DFT-PBEsol predicts that the (110) surface of VCo8 [I4/mmm] (20.9 Å film) (remark: doubtful) has a net magnetic moment μ of 1.12 μB per atom.
MACE-MPA-0 (machine-learned potential) predicts that BaVS3 [Cmc21] has an E<sub>f</sub> of -1.37 eV atom⁻¹.
AM05 predicts that monoclinic V<sub>7</sub>Mo<sub>2</sub> [C2/m, No. 12] has a computed energy band gap of 0.00 eV.
PBEsol+DMFT predicts that Ag2AuVS4 [I-42m] has a largest local d moment surviving at long times in the paramagnet of 0.111 μ_B and a largest instantaneous d-shell magnetic moment of 1.766 μ_B.
MACE-MPA-0 (machine-learned potential) predicts that tetragonal ScTiCu<sub>4</sub>Al<sub>2</sub> [I4<sub>1</sub>/amd, No. 141] has an E<sub>f</sub> of -0.37 eV atom⁻¹.
DFT-HSE06 predicts that the (110) surface of Pd3Te2 [Cmcm] (14.8 Å film) has a D(E) averaged from about 0.2 eV below to about 0.2 eV above E<sub>F</sub> of 0.439 states/eV per atom.
SevenNet-0 (machine-learned potential) gives La4Al2O [I4/mmm] a Voigt–Reuss–Hill shear modulus of 12.53 GPa, an aggregate Young's modulus Y (VRH) of 35.02 GPa, a C11 of 111.3 GPa, a C12 of 55.21 GPa, a C13 of 35.96 GPa and a C33 of 63.67 GPa.
DFT-PBEsol predicts that the (010) surface of orthorhombic Fr<sub>4</sub>RbBr<sub>5</sub> [Immm, No. 71] (14.5 Å film) has a computed direct band gap of 3.897 eV.
DFT-r2SCAN gives the neutral point defect V<sub>Ag</sub> (next to 9 Ag and 3 Cu) in rhombohedral Ag<sub>2</sub>CuAl<sub>2</sub> [R3m, No. 160] (35-atom cell) a D(E) averaged from about 0.4 eV below to about 0.4 eV above E<sub>F</sub> of 0.294 states/eV per atom.
DFT-PBEsol predicts that Cu2CdSiSe2Te2 [P1] has a cell volume per atom of 24.6 Å3/atom.
DFT-r2SCAN predicts that the (100) surface of orthorhombic Zn<sub>2</sub>GaNO<sub>2</sub> [Cmc2<sub>1</sub>, No. 36] (9.6 Å film) has an E<sub>surf</sub> of 0.95 J/m2.
r²SCAN+rVV10+SOC predicts that the point defect Sn<sub>In</sub> (next to 2 Ca, 8 In and 2 Rh) in orthorhombic CaRhIn<sub>4</sub> [Pmma, No. 51] (1 in 16) (remark: doubtful: it includes the strain energy of another functional's geometry) has a ΔE<sub>sub</sub> of 0.09 eV.